First-principles data

Q: What does r2SCAN meta-GGA give for tetragonal NaIrSi in P4/nmm?
A: The mean specific surface energy of the Wulff polyhedron is 0.62 J/m^2, the area fraction of the dominant facet family in the Wulff shape is 69 %, the equilibrium morphology flatness is 4.46, the degree of elongation of the equilibrium particle shape is 1, the particle sphericity from the Wulff construction is 0.65 and the E_f of a 5 nm nanoparticle is -0.425 eV atom⁻¹.

Q: What does r2SCAN meta-GGA give for tetragonal BaPrRu4Si2As2 in P4/mmm?
A: The mean specific surface energy of the Wulff polyhedron is 1.25 J/m^2, the area fraction of the dominant facet family in the Wulff shape is 42 %, the equilibrium morphology flatness is 2.2, the degree of elongation of the equilibrium particle shape is 1, the particle sphericity from the Wulff construction is 0.86 and the E_f of a 5 nm nanoparticle is -0.663 eV atom⁻¹.

Task: estimate the r2SCAN meta-GGA result for KBC7 in Pm.
Answer: mean specific surface energy of the Wulff polyhedron 0.58 J/m^2, area fraction of the dominant facet family in the Wulff shape 82 %, equilibrium morphology flatness 9.18, degree of elongation of the equilibrium particle shape 1.05 and particle sphericity from the Wulff construction 0.45

Task: estimate the r2SCAN meta-GGA result for monoclinic calcium iridate in P2_1/m (remark: with most of the surface rearranged).
Answer: mean specific surface energy of the Wulff polyhedron 1.43 J/m^2, area fraction of the dominant facet family in the Wulff shape 14 %, equilibrium morphology flatness 1.15, degree of elongation of the equilibrium particle shape 1.01, particle sphericity from the Wulff construction 0.95 and E_f of a 5 nm nanoparticle -1.726 eV atom⁻¹

Q: What does r2SCAN meta-GGA give for Sc3ZrC2NH2 in R3m (remark: with most of the surface rearranged)?
A: The mean specific surface energy of the Wulff polyhedron is 0.95 J/m^2, the area fraction of the dominant facet family in the Wulff shape is 51 %, the equilibrium morphology flatness is 2.51, the degree of elongation of the equilibrium particle shape is 1, the particle sphericity from the Wulff construction is 0.74 and the E_f of a 5 nm nanoparticle is -0.981 eV atom⁻¹.

Task: estimate the r²SCAN+rVV10 result for cubic Ce2Ac2O7 in Fd-3m (face: (1 1 1)) (remark: with most of the surface rearranged).
Answer: mean specific surface energy of the Wulff polyhedron 1.17 J/m^2, equilibrium morphology flatness 1, degree of elongation of the equilibrium particle shape 1, particle sphericity from the Wulff construction 0.93, E_f of a 5 nm nanoparticle -3.578 eV atom⁻¹ and proportion of the equilibrium crystal habit covered by {111} faces 0.0 %

Task: estimate the r2SCAN meta-GGA result for trigonal Hf3Ti4TlPbB12 in P3m1.
Answer: mean specific surface energy of the Wulff polyhedron 0.77 J/m^2, area fraction of the dominant facet family in the Wulff shape 81 % and degree of elongation of the equilibrium particle shape 1

Q: What does r²SCAN+rVV10 give for monoclinic NaLi3Si4O10 in C2/m?
A: The mean specific surface energy of the Wulff polyhedron is 0.73 J/m^2, the area fraction of the dominant facet family in the Wulff shape is 58 %, the equilibrium morphology flatness is 2.83, the degree of elongation of the equilibrium particle shape is 1 and the E_f of a 5 nm nanoparticle is -2.720 eV atom⁻¹.